First-principles data

Compound & System & Theory & Remark & Mean effective coordination number (ECoN) of In & Average bond length around indium [Å] & Mean In Bader charge [e] & min. In–In pair distance [Å] & Smallest separation between indium and a vacant oxygen site [Å] & Average change in the vectors between bonded atoms far from any dopant [Å] \\
\hline
substrate-free ZrO$_2$ film with a thickness of 6 cation layers, cut parallel to the (001) plane of the polar Pca21 crystal & polar c axis, 1×2 supercell, 2 OH⁻ adsorbed on the positive surface and as many H⁺ on the negative, 2 In substituting for Zr and 1 O vacancy, all per 53 Å² cell, dopants in the central layers & r2SCAN+rVV10 & not checked against measurements & 5.65 & 2.178 & 1.96 & 3.37 & 2.00 & 0.14 \\